Relaxed structures from a DFT study of In at the coincidence interface of Rh(111) with O-terminated α-quartz SiO2(0001)

They can include metastable forms and reference structures, such as a clean host or a free molecule. Learned potentials proposed many of the starting structures, and made any amorphous part.

A periodic cell (InO48Rh91Si20), relaxed in r2SCAN with the first 25 atoms held:
160
Lattice="9.4058 2.3273 0 -6.7184 6.982 0 1.2485 0.1723 25.9086" pbc="T T T"
Si 6.759 2.801 22.11
Si -1.368 5.138 22.058
Si 3.538 5.823 22.062
Si 2.086 1.313 22.208
O 3.373 4.377 22.746
O -1.417 3.805 22.944
O 6.399 4.162 22.872
O -1.533 6.417 23.088
O -4.511 6.906 23.083
O 6.554 1.607 23.213
O 1.36 2.375 23.244
O 3.611 6.901 23.314
Rh -2.983 6.443 24.559
Rh 3.714 4.147 24.734
Rh -0.254 1.803 24.829
Rh 5.121 1.808 24.815
Rh 1.062 4.144 24.845
Rh 6.403 4.155 24.824
Rh -0.327 6.392 24.82
Rh 5.032 6.444 24.834
Rh 1.053 8.769 24.837
Rh 3.719 8.832 24.817
Rh 2.431 1.874 24.937
Rh -1.655 4.065 24.865
Rh 2.333 6.461 24.858
Rh 2.51 0.874 1.045
Rh 3.825 3.205 1.035
Rh 6.52 3.215 1.038
Rh -0.217 5.521 1.033
Rh 5.144 5.533 1.047
Rh 1.155 7.869 1.048
Rh -0.192 0.858 1.104
Rh -1.561 3.205 1.103
Rh 1.156 3.211 1.111
Rh -2.92 5.529 1.053
Rh 2.48 5.524 1.109
Rh -1.546 7.841 1.114
Rh 3.846 7.863 1.059
Rh 7.86 2.409 3.24
Rh -4.238 4.753 3.238
Rh -0.201 2.417 3.267
Rh 2.489 2.416 3.253
Rh 5.18 2.411 3.269
Rh -1.557 4.734 3.281
Rh 3.83 4.737 3.253
Rh 6.517 4.735 3.265
Rh 1.139 4.75 3.267
Rh -5.573 7.069 3.255
Rh -2.879 7.069 3.286
Rh -0.203 7.059 3.256
Rh 2.484 7.066 3.285
Rh 6.516 1.65 5.448
Rh 1.148 1.646 5.46
Rh 3.826 1.645 5.467
Rh -2.897 3.969 5.452
Rh -0.209 3.971 5.466
Rh 2.484 3.969 5.455
Rh 5.167 3.971 5.46
Rh 7.864 3.968 5.451
Rh -4.236 6.3 5.462
Rh -1.545 6.304 5.464
Rh 1.159 6.301 5.465
Rh 3.83 6.299 5.461
Rh 2.49 8.631 5.46
Rh -2.887 5.519 7.649
Rh -0.179 5.536 7.634
Rh 5.17 5.529 7.64
Rh -1.542 7.849 7.644
Rh 1.153 7.864 7.645
Rh -0.202 0.878 7.653
Rh 2.475 0.88 7.667
Rh -1.528 3.2 7.652
Rh 1.145 3.212 7.661
Rh 3.822 3.209 7.667
Rh 6.518 3.197 7.655
Rh 2.482 5.526 7.68
Rh 3.821 7.854 7.673
Rh 5.161 2.442 9.803
Rh -1.518 4.727 9.831
Rh 6.522 4.75 9.803
Rh -5.57 7.069 9.845
Rh -2.897 7.071 9.792
Rh -0.189 7.088 9.787
Rh 5.173 7.067 9.81
Rh -0.191 2.423 9.857
Rh 2.477 2.418 9.905
Rh 7.843 2.431 9.876
Rh 3.816 4.736 9.909
Rh 1.175 4.755 9.899
Rh 2.488 7.076 9.928
Rh 3.808 1.598 11.928
Rh -2.825 4.048 11.917
Rh -1.545 6.304 11.877
Rh 1.166 1.571 12.049
Rh 6.486 1.698 11.974
Rh -0.215 4.02 12.027
Rh 7.874 4.02 12.011
Rh 3.835 6.406 12.001
Rh 2.458 8.664 12.028
Rh -4.196 6.291 12.065
Rh 1.098 6.432 12.064
Rh 2.394 4.027 12.179
In 5.201 4.046 12.321
O 5.454 5.946 13.649
O 4.946 1.395 13.747
O 9.826 2.549 13.723
O 1.071 4.131 13.788
O 3.789 3.677 13.925
O 7.899 4.334 14.003
O 0.346 6.658 14.13
O -3.732 6.161 14.268
Rh -1.702 6.5 14.326
Si 8.933 3.399 14.803
Si 1.126 5.405 14.82
Si 4.324 2.486 14.858
Si -3.627 4.635 14.857
O 2.589 5.943 15.251
O -2.021 4.688 15.36
O 0.643 1.872 15.667
O 5.557 3.044 15.719
O 3.272 1.709 15.786
O 8.128 2.455 15.867
O 0.413 4.948 16.21
O 4.971 6.475 16.153
Si 1.891 1.519 16.613
Si 3.472 6.04 16.599
Si 6.737 2.503 16.681
Si -1.076 4.67 16.736
O -4.941 6.998 17.196
O -0.377 8.004 17.175
O -1.221 3.221 17.373
O 3.43 4.621 17.363
O 2.981 7.182 17.627
O -1.521 5.805 17.802
O 1.9 2.528 17.864
O 6.775 3.463 17.975
Si 3.719 8.44 18.333
Si -0.953 7.194 18.449
Si 2.598 3.822 18.506
Si 7.352 4.84 18.564
O 6.164 5.816 19.003
O 9.266 2.279 19.077
O 1.426 4.716 19.141
O -2.162 7.973 19.192
O 4.798 7.973 19.431
O 0.244 6.976 19.509
O 3.618 3.395 19.671
O -1.074 2.257 19.819
Si 5.702 6.854 20.149
Si 4.371 2.138 20.339
Si 9.109 3.266 20.345
Si 1.046 5.801 20.273
O 5.832 2.605 20.807
O 1.179 1.27 20.878
O -2.454 5.254 20.864
O 2.367 6.31 21.039
O 4.904 6.006 21.241
O 0.093 5.165 21.387
O 3.567 1.624 21.641
O 8.285 2.643 21.578

A slab (InO48Rh91Si20, net moment 1 μB), relaxed in r2SCAN with the first 25 atoms held:
160
Lattice="9.4058 2.3273 0 -6.7184 6.982 0 0 0 39.36" pbc="T T F"
Si 6.759 2.801 15.211
Si -1.368 5.138 15.159
Si 3.538 5.823 15.162
Si 2.086 1.313 15.308
O 3.373 4.377 15.846
O -1.417 3.805 16.044
O 6.399 4.162 15.973
O -1.533 6.417 16.189
O -4.511 6.906 16.183
O 1.36 2.375 16.344
O -0.164 8.589 16.314
O 3.611 6.901 16.414
Rh -2.983 6.443 17.659
Rh 3.714 4.147 17.835
Rh -0.254 1.803 17.93
Rh 5.121 1.808 17.916
Rh 1.062 4.144 17.946
Rh 6.403 4.155 17.924
Rh -0.327 6.392 17.92
Rh 5.032 6.444 17.935
Rh -5.687 6.505 17.917
Rh 1.053 8.769 17.938
Rh 2.431 1.874 18.037
Rh -1.655 4.065 17.965
Rh 2.333 6.461 17.959
O -1.006 1.521 6.525
O 3.76 2.567 6.522
O -4.149 4.898 6.541
O 0.38 6.109 6.5
O 3.198 3.739 7.469
O -4.703 6.046 7.521
O -0.065 7.27 7.524
O -1.517 2.643 7.559
Si 0.858 6.036 8.043
Si -0.591 1.413 8.086
Si 4.126 2.56 8.099
Si -3.802 4.83 8.12
O 2.368 6.277 8.491
O 0.896 1.686 8.587
O 5.584 2.907 8.636
O -2.351 5.136 8.696
O 3.456 1.509 9.123
O 8.156 2.641 9.066
O 0.23 5.002 9.106
O 4.897 6.104 9.117
Si 1.97 1.363 9.743
Si 6.691 2.545 9.748
Si 3.394 5.96 9.692
Si -1.22 4.814 9.791
O 3.217 4.478 10.316
O -4.935 6.85 10.319
O -0.269 8.047 10.334
O -1.295 3.298 10.352
O 3.126 7.009 10.893
O 1.786 2.4 10.976
O 6.607 3.579 10.986
O -1.407 5.822 11.042
Si -5.677 6.042 11.511
Si -2.098 2.58 11.568
Si 2.479 3.737 11.56
Si -0.884 7.244 11.599
O -3.243 3.576 12.083
O 1.358 4.684 12.221
O 2.532 9.227 12.167
O -2.123 8.008 12.301
O 3.555 3.381 12.709
O -4.617 5.713 12.672
O 0.301 7.034 12.678
O -1.086 2.245 12.791
Si -3.703 4.544 13.283
Si -0.312 0.957 13.398
Si 4.353 2.175 13.425
Si 1.047 5.782 13.368
O 5.796 2.666 13.923
O 1.147 1.295 13.987
O -2.452 5.268 13.986
O 2.384 6.27 14.119
O 4.922 5.984 14.36
O 0.097 5.159 14.496
O 8.267 2.674 14.642
O 3.553 1.639 14.726
Rh 5.074 3.373 20.045
Rh 7.77 3.383 20.047
Rh 1.03 5.691 20.044
Rh 1.056 1.028 20.119
Rh 3.757 1.04 20.054
Rh -3.014 3.374 20.058
Rh -0.313 3.373 20.117
Rh 2.403 3.378 20.122
Rh -4.315 5.701 20.071
Rh -1.672 5.695 20.06
Rh 3.727 5.69 20.123
Rh -0.296 8.01 20.127
Rh 2.404 8.039 20.06
Rh -1.638 2.573 22.278
Rh 1.047 2.577 22.291
Rh 3.738 2.573 22.259
Rh 6.426 2.576 22.284
Rh 9.104 2.571 22.26
Rh -2.988 4.916 22.252
Rh -0.308 4.898 22.29
Rh 2.388 4.909 22.284
Rh 5.078 4.901 22.267
Rh -4.328 7.229 22.269
Rh -1.629 7.231 22.292
Rh 1.042 7.224 22.274
Rh 3.732 7.228 22.298
Rh -0.297 1.8 24.475
Rh 2.396 1.798 24.478
Rh 5.075 1.799 24.477
Rh -1.65 4.129 24.473
Rh 1.044 4.131 24.478
Rh 3.735 4.122 24.467
Rh 6.418 4.128 24.469
Rh -5.671 6.455 24.474
Rh -2.986 6.453 24.469
Rh -0.298 6.453 24.482
Rh 2.391 6.458 24.477
Rh 5.078 6.453 24.475
Rh 1.044 8.784 24.476
Rh 1.043 1.032 26.676
Rh 3.732 1.025 26.674
Rh -2.983 3.353 26.669
Rh -0.296 3.351 26.687
Rh 2.385 3.359 26.675
Rh 5.074 3.353 26.674
Rh 7.765 3.355 26.678
Rh -4.33 5.68 26.68
Rh -1.636 5.68 26.679
Rh 1.046 5.686 26.676
Rh 3.735 5.681 26.687
Rh -0.296 8.012 26.691
Rh 2.395 8.014 26.674
Rh -1.645 2.582 28.862
Rh 1.051 2.579 28.863
Rh 3.733 2.572 28.852
Rh 6.42 2.576 28.86
Rh 9.108 2.579 28.857
Rh -2.978 4.909 28.853
Rh -0.303 4.91 28.859
Rh 2.389 4.908 28.855
Rh 5.08 4.903 28.856
Rh -4.321 7.237 28.854
Rh -1.643 7.234 28.873
Rh 1.044 7.238 28.856
Rh 3.736 7.236 28.86
Rh -0.296 1.804 31.009
Rh 2.38 1.805 31.013
Rh 5.073 1.86 31.032
Rh -1.64 4.126 31.015
Rh 1.051 4.128 31.01
Rh 3.728 4.135 31.009
Rh 6.423 4.138 31.012
Rh -3.031 6.43 31.033
Rh -0.249 6.433 31.032
Rh -5.681 6.457 31.009
Rh 2.396 6.461 31.009
Rh 5.074 6.451 31.01
Rh 1.05 8.794 31.015
In -1.632 7.238 33.204

A slab (InO48Rh91Si20, net moment 3.9 μB), relaxed in r2SCAN with the first 25 atoms held:
160
Lattice="9.4058 2.3273 0 -6.7184 6.982 0 0 0 39.36" pbc="T T F"
Si 6.759 2.801 15.211
Si -1.368 5.138 15.159
Si 3.538 5.823 15.162
Si 2.086 1.313 15.308
O 3.373 4.377 15.846
O -1.417 3.805 16.044
O 6.399 4.162 15.973
O -1.533 6.417 16.189
O -4.511 6.906 16.183
O 1.36 2.375 16.344
O -0.164 8.589 16.314
O 3.611 6.901 16.414
Rh -2.983 6.443 17.659
Rh 3.714 4.147 17.835
Rh -0.254 1.803 17.93
Rh 5.121 1.808 17.916
Rh 1.062 4.144 17.946
Rh 6.403 4.155 17.924
Rh -0.327 6.392 17.92
Rh 5.032 6.444 17.935
Rh -5.687 6.505 17.917
Rh 1.053 8.769 17.938
Rh 2.431 1.874 18.037
Rh -1.655 4.065 17.965
Rh 2.333 6.461 17.959
O -1.007 1.523 6.525
O 3.759 2.568 6.522
O -4.148 4.895 6.54
O 0.38 6.108 6.499
O 3.198 3.739 7.469
O -4.702 6.044 7.519
O -0.065 7.269 7.523
O -1.517 2.644 7.56
Si 0.859 6.036 8.043
Si -0.591 1.414 8.086
Si 4.125 2.56 8.098
Si -3.802 4.829 8.119
O 2.368 6.277 8.491
O 0.896 1.686 8.586
O 5.584 2.908 8.635
O -2.352 5.136 8.696
O 3.456 1.51 9.122
O 8.156 2.642 9.066
O 0.23 5.002 9.105
O 4.897 6.104 9.116
Si 1.97 1.363 9.743
Si 6.691 2.545 9.748
Si 3.394 5.96 9.691
Si -1.22 4.814 9.791
O 3.217 4.478 10.315
O -4.935 6.85 10.319
O -0.269 8.047 10.334
O -1.295 3.297 10.351
O 3.126 7.009 10.893
O 1.786 2.4 10.975
O 6.607 3.58 10.986
O -1.406 5.822 11.042
Si -5.677 6.042 11.511
Si -2.098 2.58 11.568
Si 2.479 3.736 11.56
Si -0.883 7.244 11.598
O -3.243 3.576 12.082
O 1.358 4.684 12.221
O 2.532 9.227 12.166
O -2.122 8.008 12.301
O 3.556 3.381 12.708
O -4.617 5.714 12.672
O 0.302 7.034 12.677
O -1.087 2.245 12.791
Si -3.703 4.544 13.283
Si -0.312 0.957 13.398
Si 4.353 2.175 13.425
Si 1.047 5.783 13.368
O 5.796 2.666 13.923
O 1.147 1.295 13.987
O -2.453 5.267 13.986
O 2.384 6.27 14.119
O 4.922 5.984 14.359
O 0.096 5.159 14.495
O 8.267 2.674 14.641
O 3.553 1.639 14.726
Rh 5.076 3.373 20.045
Rh 1.029 5.692 20.043
Rh 1.056 1.027 20.116
Rh 3.758 1.04 20.055
Rh -3.015 3.375 20.057
Rh -0.314 3.373 20.117
Rh 2.404 3.379 20.122
Rh 7.77 3.383 20.051
Rh -4.315 5.702 20.07
Rh -1.673 5.696 20.06
Rh 3.726 5.691 20.122
Rh -0.295 8.009 20.128
Rh 2.402 8.04 20.06
Rh -1.639 2.573 22.278
Rh 1.047 2.578 22.284
Rh 3.737 2.574 22.262
Rh 6.425 2.578 22.289
Rh 9.106 2.572 22.265
Rh -2.988 4.918 22.253
Rh -0.307 4.9 22.291
Rh 2.388 4.911 22.28
Rh 5.079 4.902 22.266
Rh -4.327 7.228 22.268
Rh -1.63 7.232 22.295
Rh 1.042 7.225 22.275
Rh 3.732 7.228 22.296
Rh -0.293 1.797 24.473
Rh 2.4 1.797 24.471
Rh 5.077 1.801 24.479
Rh -1.651 4.133 24.47
Rh 1.043 4.136 24.473
Rh 3.737 4.124 24.465
Rh 6.42 4.136 24.475
Rh -5.672 6.451 24.473
Rh -2.986 6.453 24.479
Rh -0.3 6.454 24.483
Rh 2.392 6.458 24.475
Rh 5.076 6.456 24.475
Rh 1.039 8.781 24.482
Rh 1.052 1.041 26.647
Rh 3.734 1.027 26.684
Rh -2.985 3.348 26.661
Rh -0.303 3.345 26.664
Rh 2.377 3.366 26.656
Rh 5.066 3.351 26.676
Rh 7.767 3.351 26.679
Rh -4.329 5.682 26.69
Rh -1.637 5.679 26.692
Rh 1.041 5.684 26.68
Rh 3.734 5.683 26.687
Rh -0.29 8.014 26.684
Rh 2.4 8.015 26.678
Rh -1.644 2.581 28.849
Rh 1.047 2.578 28.837
Rh 9.106 2.577 28.845
Rh 3.737 2.565 28.862
Rh 6.419 2.579 28.857
Rh -2.986 4.922 28.877
Rh -0.309 4.916 28.867
Rh 2.39 4.909 28.852
Rh 5.087 4.904 28.85
Rh -4.316 7.231 28.872
Rh -1.648 7.229 28.87
Rh 1.041 7.239 28.855
Rh 3.741 7.24 28.871
Rh -0.275 1.789 30.997
Rh 2.377 1.861 31.007
Rh -1.611 4.087 31.014
Rh 1.039 4.131 31.004
Rh 3.73 4.127 31.009
Rh 6.421 4.16 31.016
Rh 5.041 6.424 31.019
Rh -5.717 6.455 31.015
Rh 2.401 6.462 31.026
Rh 5.051 1.861 31.071
Rh -0.259 6.394 31.073
Rh 1.087 8.826 31.057
In -2.99 6.452 31.483
Rh -0.257 8.018 32.945

A slab (O48Rh92Si20, net moment 5.2 μB), relaxed in r2SCAN with the first 25 atoms held:
160
Lattice="9.4058 2.3273 0 -6.7184 6.982 0 0 0 39.36" pbc="T T F"
Si 6.759 2.801 15.211
Si -1.368 5.138 15.159
Si 3.538 5.823 15.162
Si 2.086 1.313 15.308
O 3.373 4.377 15.846
O -1.417 3.805 16.044
O 6.399 4.162 15.973
O -1.533 6.417 16.189
O -4.511 6.906 16.183
O 1.36 2.375 16.344
O -0.164 8.589 16.314
O 3.611 6.901 16.414
Rh -2.983 6.443 17.659
Rh 3.714 4.147 17.835
Rh -0.254 1.803 17.93
Rh 5.121 1.808 17.916
Rh 1.062 4.144 17.946
Rh 6.403 4.155 17.924
Rh -0.327 6.392 17.92
Rh 5.032 6.444 17.935
Rh -5.687 6.505 17.917
Rh 1.053 8.769 17.938
Rh 2.431 1.874 18.037
Rh -1.655 4.065 17.965
Rh 2.333 6.461 17.959
O -1.004 1.52 6.525
O 3.762 2.566 6.522
O -4.15 4.897 6.54
O 0.376 6.111 6.5
O 3.2 3.739 7.468
O -4.703 6.045 7.52
O -0.069 7.27 7.527
O -1.515 2.644 7.558
Si 0.856 6.036 8.043
Si -0.589 1.414 8.086
Si 4.128 2.56 8.099
Si -3.803 4.829 8.119
O 2.366 6.277 8.491
O 0.898 1.687 8.586
O 5.586 2.908 8.636
O -2.352 5.135 8.695
O 3.457 1.51 9.123
O 8.158 2.643 9.067
O 0.229 5.001 9.105
O 4.896 6.103 9.115
Si 1.971 1.363 9.743
Si 6.692 2.545 9.748
Si 3.393 5.96 9.691
Si -1.221 4.814 9.79
O 3.216 4.478 10.314
O -4.934 6.851 10.319
O -0.267 8.047 10.335
O -1.296 3.297 10.351
O 3.126 7.01 10.893
O 1.786 2.4 10.976
O 6.607 3.579 10.987
O -1.407 5.823 11.041
Si -5.677 6.042 11.511
Si -2.098 2.58 11.568
Si 2.478 3.737 11.56
Si -0.883 7.244 11.598
O -3.244 3.576 12.082
O 1.358 4.684 12.22
O 2.533 9.228 12.166
O -2.122 8.009 12.3
O 3.555 3.382 12.708
O -4.617 5.714 12.672
O 0.301 7.034 12.678
O -1.087 2.246 12.791
Si -3.703 4.544 13.283
Si -0.312 0.957 13.398
Si 4.353 2.175 13.425
Si 1.046 5.782 13.368
O 5.796 2.666 13.923
O 1.147 1.295 13.987
O -2.452 5.267 13.986
O 2.384 6.27 14.119
O 4.922 5.984 14.36
O 0.097 5.159 14.496
O 8.267 2.674 14.641
O 3.553 1.639 14.726
Rh 5.075 3.373 20.044
Rh 7.77 3.383 20.047
Rh 1.029 5.692 20.043
Rh 1.055 1.027 20.119
Rh 3.757 1.041 20.055
Rh -3.014 3.374 20.058
Rh -0.313 3.374 20.117
Rh 2.404 3.379 20.123
Rh -4.314 5.702 20.07
Rh -1.672 5.696 20.06
Rh 3.727 5.69 20.122
Rh -0.295 8.009 20.129
Rh 2.403 8.039 20.059
Rh -1.641 2.573 22.275
Rh 1.047 2.579 22.287
Rh 3.737 2.573 22.263
Rh 6.425 2.575 22.285
Rh 9.105 2.572 22.262
Rh -2.988 4.916 22.252
Rh -0.307 4.899 22.292
Rh 2.388 4.91 22.282
Rh 5.077 4.901 22.266
Rh -4.327 7.229 22.267
Rh -1.629 7.23 22.294
Rh 1.043 7.224 22.276
Rh 3.732 7.228 22.297
Rh -0.3 1.798 24.47
Rh 2.397 1.797 24.474
Rh 5.078 1.8 24.48
Rh -1.652 4.13 24.472
Rh 1.042 4.134 24.476
Rh 3.739 4.123 24.468
Rh 6.42 4.129 24.469
Rh -5.673 6.452 24.475
Rh -2.987 6.453 24.471
Rh -0.299 6.456 24.485
Rh 2.392 6.458 24.477
Rh 5.077 6.453 24.476
Rh 1.044 8.784 24.476
Rh 1.06 1.037 26.656
Rh 3.736 1.03 26.679
Rh -0.301 3.338 26.667
Rh 7.767 3.349 26.682
Rh -2.984 3.355 26.672
Rh 2.377 3.368 26.657
Rh 5.07 3.355 26.679
Rh -4.33 5.681 26.682
Rh -1.635 5.678 26.685
Rh 1.041 5.684 26.681
Rh 3.732 5.683 26.688
Rh -0.297 8.011 26.696
Rh 2.393 8.016 26.681
Rh 1.048 2.58 28.846
Rh -1.646 2.578 28.857
Rh 3.737 2.576 28.856
Rh 6.42 2.577 28.867
Rh 9.107 2.579 28.854
Rh -2.985 4.908 28.857
Rh -0.298 4.909 28.861
Rh 2.39 4.909 28.857
Rh 5.082 4.903 28.861
Rh -4.325 7.233 28.856
Rh -1.638 7.234 28.866
Rh 1.044 7.237 28.865
Rh 3.73 7.233 28.865
Rh -0.29 1.8 31.002
Rh 2.388 1.811 31.003
Rh -1.643 4.13 31.01
Rh 1.04 4.128 31.005
Rh 3.73 4.127 31.009
Rh 6.418 4.141 31.025
Rh -5.675 6.459 31.008
Rh -2.991 6.452 31.022
Rh 2.396 6.457 31.024
Rh 5.075 6.457 31.014
Rh 5.014 1.833 31.069
Rh -0.294 6.385 31.074
Rh 1.104 8.828 31.07
Rh -0.293 8.009 32.921
